First-principles data

[r²SCAN] CaRhN (P42/mmc, No. 131), point defect Mn_{Rh}, site fraction 1/8: substitutional energy = -0.46 eV
[GGA-PBEsol] PbCdSn2Se4 (P-1, No. 2), neutral point defect Pb_{Se} (next to 2 Cd, 1 Pb and 3 Sn), 32-atom supercell, referenced to the pure elements: formation energy E_f = 1.98 eV